PET-OMat-S (machine-learned potential) predicts that Al4NP2As (R3m) has an elastic stiffness coefficient c44 of 38.42 GPa. MACE-MPA-0 (machine-learned potential) gives SnHfO4 (I41/a) a ΔH_f of -2.7 eV per atom. PET-OMat-S (machine-learned potential) predicts that TiSiC2 (R3m) (remark: without LO-TO splitting) has an ω_max(Γ) of 733 cm⁻¹. PBE predicts that dicalcium ruthenate (I4/mmm) has a calculated band gap of 0.0 eV. PBEsol gives Co2Rh (C2/m) (uniaxial strain ∥ [010]: -3%, transverse dimensions constant) an average nearest-neighbour interatomic distance of 2.448 Å, a d_min(Rh–first shell) of 2.491 Å and a longest Rh–neighbour distance in the first coordination sphere of 2.625 Å. PW91 predicts that ordered MoGe0.5Si1.5 (Amm2) (remark: doubtful: it includes the strain energy of another functional's geometry) has a ΔH_f of -0.3 eV per atom. PBEsol gives W2Re (Fmmm) a longest Re–neighbour distance in the first coordination sphere of 2.715 Å. PBEsol gives NbWHf2O8 (Pm) an electronic DOS in a window of about ±0.4 eV centered on the Fermi energy of 0.368 states/eV per atom. r2SCAN gives ordered Cd0.5Zn0.5Se (P-4m2) (remark: doubtful: it includes the strain energy of another functional's geometry) an energy relative to the P3m1 phase of -15.57 meV/atom. AM05 gives Ti3Mn3InSb (Amm2) (remark: doubtful) an electronic DOS in a window of about ±0.2 eV centered on the Fermi energy of 0.892 states/eV per atom, a degree of spin polarisation around E_F of -12.70 % and a largest local spin magnetic moment μ_spin of 2.304 Bohr magnetons. r2SCAN gives defect chalcopyrite cadmium indium telluride (I-4) a polycrystalline shear modulus in the Voigt-Reuss-Hill approximation of 14.05 GPa, a polycrystalline Young's modulus (Hill) of 35.58 GPa, an elastic stiffness coefficient c11 of 35.89 GPa, an elastic stiffness coefficient c12 of 18.50 GPa and an elastic stiffness coefficient c13 of 20.42 GPa. HSE06 gives tetragonal PbTiO3 (P4mm) (+2.4% uniaxial strain along [110], other dimensions held) a calculated band gap of 2.9 eV. r²SCAN+SOC gives TiZr2Sr3O9 (Cmmm) a harmonic average of the effective mass of holes over crystal directions of 1.432 m_e. PBEsol gives In3AsSb2 (Imm2) (+1.5% uniaxial strain along [100]) a softest optical mode frequency at q = 0 (negative if unstable) of 33.00 cm⁻¹. WC predicts that Cd4PbSe5 (Imm2) (under biaxial strain of +1.5% in the (010) plane) has a calculated smallest direct gap of 1.283 eV. PBEsol gives SnIn2CuO6 (P-6m2) a magnetic moment of 0.1 μB per atom. LDA predicts that thallium gallium disulfide (P3m1) (remark: doubtful: it includes the strain energy of another functional's geometry) has a ΔH_f of -0.4 eV per atom. PBEsol gives MgReSbBi (I4/mmm) (at 1 GPa) an electronic DOS in a window of about ±0.2 eV centered on the Fermi energy of 0.787 states/eV per atom. PBE predicts that Sn4Cu3Au (C2/m) (under biaxial strain of -0.75% in the (001) plane) has a calculated band gap of 0.0 eV. PBEsol predicts that WTiO4 (Cmmm) (-1.5% biaxial strain in the (001) plane) has an electronic DOS in a window of about ±0.2 eV centered on the Fermi energy of 0.588 states/eV per atom, an elastic strain energy of 6.971 meV/atom and an average in-plane stress (tensile positive) of -6.508 GPa. LDA gives Nb8C5N (Cmmm) (-1.5% biaxial strain in the (010) plane, other dimensions held) an electronic DOS in a window of about ±0.4 eV centered on the Fermi energy of 0.411 states/eV per atom, an elastic strain energy of 13.60 meV/atom and an average in-plane stress (tensile positive) of -12.06 GPa. LDA gives GeSn2ZnO4 (P4/nmm) (remark: doubtful: it includes the strain energy of another functional's geometry) a ΔH_f of -1.5 eV per atom. SevenNet-l3i5 (machine-learned potential) predicts that Ni2Co3Si10 (Immm) (under biaxial strain of -1.5% in the (001) plane) has an elastic strain energy of 3.978 meV/atom and an average in-plane stress (tensile positive) of -3.398 GPa. GLLB-SC gives Pb2SrTi3O9 (Cmmm) (at 4 GPa) a calculated smallest direct gap of 3.355 eV.